First-principles data

- isolated Os adatom on the bare MgO(100) surface: r2SCAN+rVV10 (remark: functionals disagree on its spin) minimum adatom–O distance at the TS of the lowest-barrier hop 2.44 Å, perpendicular height at the transition state for the most favourable hop, referenced to the clean surface's highest atom 2.02 Å, Bader charge at the transition state of the lowest-barrier hop -0.22 e, magnitude of the Hirshfeld atomic spin population N↑ − N↓ of the adatom at the easiest hop's saddle point 3.65 Bohr magnetons